With HSE06+rVV10 on r2SCAN+rVV10 geometries, we obtain for single Al atom on freestanding pristine monolayer 1T-PtS$_{2}$ (remark: not checked against measurements; a trap on the path costs more to leave) a barrier to pass through the sheet from where it lands of 0.08 eV.
Calculations on Ir adatom on a free-standing 1H-MoSe$_{2}$ monolayer with a V_Se2 column vacancy (top and bottom Se of the same column missing) with HSE06+rVV10 on r2SCAN+rVV10 geometries (remark: not checked against measurements; leaving the opening costs more) yield a barrier to pass through the sheet from where it lands of 0.40 eV.
With r2SCAN+rVV10, we obtain for a single Rh atom adsorbed on unsupported monolayer h-BN with an O-substituted B vacancy (3 rim sites occupied by O) (remark: not checked against measurements; a trap on the path costs more to leave) a barrier to pass through the sheet from where it lands of 1.52 eV.
Calculations on isolated iron atom on a free-standing hexagonal BN monolayer with a single boron vacancy with RPBE on r2SCAN+rVV10 geometries (remark: not checked against measurements; leaving the opening costs more) yield a barrier to pass through the sheet from where it lands of 1.05 eV.